Computed values

Task: estimate the DFT (PBE) result for Ga5P4As [Cm, No. 8].
Answer: ΔEf -0.41 eV atom⁻¹

Task: estimate the DFT (PBE) result for the (010) surface of InGaAlAs3 [Imm2] (4.1 Å film).
Answer: calculated energy band gap 1.40 eV

Q: What does DFT (PBE) give for the (11-20) surface of HfSiC2 [P3m1] (8.3 Å film) (remark: doubtful: it includes the strain energy of another functional's geometry)?
A: The surface energy γ is 1.58 J m⁻².

Q: What does DFT (LDA) give for Sn2CuAu [P-3m1, No. 164]?
A: The DOS within ~0.4 eV of EF is 0.381 states/eV per atom.

Task: estimate the DFT (PBEsol) result for the (1 1 0) face of CdO (cadmium oxide) [Fm-3m, No. 225] (thickness t = 10.0 Å).
Answer: workfunction 5.01 eV

Task: estimate the DFT (PBEsol) result for alpha-lead fluoride.
Answer: calculated energy band gap 4.15 eV
In the lab, PbF2 (CaF2 type, Fm-3m) shows a band gap of 5.0 eV (approximate).

Task: estimate the r2SCAN+rVV10 result for the rutile hafnium oxide (1 1 0) surface [P42/mnm, No. 136] (thickness t = 10.4 Å).
Answer: E_vac − E_CBM 3.97 eV
As measured, HfO2 (phase not stated) has an electron affinity of 2.5 eV.

Q: What does SevenNet-0 (machine-learned potential) give for the IrPtAu2 (11-20) surface [P-6m2, No. 187] (thickness t = 4.1 Å)?
A: The surface energy γ is 1.55 J m⁻².